Computed values

r2SCAN on HSE06 geometries gives the nitrogen–nitrogen complex (N_O–N_O) in corundum (Al2O3) (charge +1, spin 1/2, about C1 symmetry, nucleus: Al with 5 O at 1.85 to 1.97 Å and 1 N at 2.04 Å, 2.04 Å from the atom with the most spin) a ²⁷Al CQ of 2.85 MHz and a Voronoi spin population of the atom of 0.002 electrons. HSE06 ΔSCF on r2SCAN geometries predicts that a Zn atom (neighbours O at 1.87, 1.89 and 1.90 Å; nearest metal Zn at 2.70 Å; 2.41 Å from the defect) at an O vacancy (charge +2; the missing O was bonded to 1 In, 1 Ga and 2 Zn; nearest metals Zn at 2.4 Å, In at 2.4 Å, Zn at 2.6 Å, Ga at 2.8 Å and Ga at 3.6 Å) in a-InGaZnO (In:Ga:Zn = 1:1:2) (remark: not checked against measurements; a learned potential made the glass; includes a lasting rearrangement of the glass; without the cell's charged background, about 0.2 eV higher per unit of positive charge) has a Zn 2p BE shift vs. mean Zn BE of the defect-free film of 1.00 eV. scalar-relativistic LDA predicts that a single gas-phase pair of neutral He and Be atoms (lowest electronic state found, head-on collision, by centre-of-mass energy) (remark: not checked against measurements) has a minimum internuclear distance at a collision energy of 1 eV of 1.597 Å, a minimum internuclear distance at a collision energy of 3 eV of 1.109 Å, a minimum internuclear distance at a collision energy of 10 eV of 0.783 Å, a minimum internuclear distance at a collision energy of 30 eV of 0.561 Å, a minimum internuclear distance at a collision energy of 100 eV of 0.3441 Å and a minimum internuclear distance at a collision energy of 300 eV of 0.1823 Å. PBE0-D3(BJ) on r2SCAN+rVV10 geometries gives one H2 molecule in non-crystalline sp² BN (at one cell's bottleneck, in a ring of 7 B and 7 N atoms, centred 1.66 Å from the nearest atom of the undisturbed glass, closest contact H to N 1.98 Å) (remark: not checked against measurements; the glass is a bond-switching model; bonds of the glass change; for the intact gas, which may also react with the glass) a permeation energy barrier ΔE_perm (top of the easiest pathway through the glass, with the free gas as zero) of 1.29 eV and a migration energy Em (deepest site to the peak of the lowest-barrier path across the glass) of 1.47 eV. PBEsol ΔSCF on r2SCAN+rVV10 geometries gives an S atom (bonded to H and C) of gaseous butanethiol (BuSH) (isolated molecule) a S 2p3/2 CEBE (vs. vacuum, calibrated to one measured line) of 169.08 eV and an EB(S 2p3/2) − EB(S 2p3/2 of S bonded to 2 H in gas-phase H2S) of -1.12 eV. r2SCAN + Boltzmann transport with a constant mean free path predicts that Na2PdH2 (space group I4/mmm) (r2SCAN structure) (remark: this method missed its lab check; so anisotropic that a polycrystal's value can lie far from the mean) has a 1/(e·abs(mean RH)) at 295 K of 0.0698 ×10²² cm⁻³ and a Hall mobility per nm of mean free path at 295 K of 10.7 cm2/V·s. rev-vdW-DF2 on r2SCAN+rVV10 geometries gives one Al atom on a perfect hexagonal SiO2 bilayer sheet without a substrate (remark: not checked against measurements) a permeation barrier across the sheet, referenced to the landing site of 1.04 eV. r2SCAN meta-GGA gives an O atom (bonded to 2 In, 1 Ga and 1 Zn; to 3 In and 1 Ga without the defect; 3.70 Å from the defect) at an O vacancy holding one H (charge -1; as H on metal; the missing O was bonded to 3 In and 1 Zn; nearest metals In at 2.0 Å, In at 2.1 Å, Zn at 2.3 Å, In at 2.5 Å and Zn at 3.3 Å) in a-InGaZnO (In:Ga:Zn = 2:1:1) (remark: not checked against measurements; a learned potential made the glass; it may ionize in a larger cell; metals trap two of the electrons, and in HSE06 such forms are almost never as stable as charge +1; includes a lasting rearrangement of the glass; without the cell's charged background, about 0.2 eV higher per unit of positive charge; with the core hole its sign may differ) an initial-state contribution to the O 1s binding energy shift from the average over O atoms in the defect-free film of 0.17 eV and an O 1s BE shift (initial state only, same atom, defective minus pristine) of -0.09 eV.